Fr2K2OBr2 (No. 139), at the lattice parameters of Fr2K2OI2 | PBE0-1/3 | computed smallest direct gap: 3.462 eV